Calculations on the aqueous cleavage of the Si-N bond of SiF3-N(SiH3)2 (a cluster model of silicon nitride) by NH2OH (by its O) (3 further explicit waters, etchant at 1 mol/L, associative path) with LC-ωPBE-D3(BJ)/SMD//B3LYP-D4 (remark: this method missed its lab check) yield a Gibbs free energy of the reactant complex relative to the separated reactants at 25 °C of 31.1 kJ/mol, a G_rel of the Si–O bond-forming, H-transfer transition state TS1 (25 °C, zero at separated reactants) of 42.3 kJ/mol, a relative free energy ΔG of the adduct IM1 at 25 °C (separated reactants taken as zero) of -26.9 kJ/mol, a ΔG‡ of TS2 (2 H transfers) measured from the separated reactants at 25 °C of 24.4 kJ/mol, a G(INT2, adduct) − G(separated reactants) at 25 °C of 11.0 kJ/mol and a Gibbs energy of the third activated complex (Si-O bond forming) minus the summed Gibbs energies of the individual reactants at 25 °C of 31.6 kJ/mol.